Computed values

C1 F1 La1 N2(100) slab (Cmcm, No. 63), d_slab = 7.7 Å by sX-LDA (remark: doubtful: it includes the strain energy of another functional's geometry) → surface energy 0.81 J/m²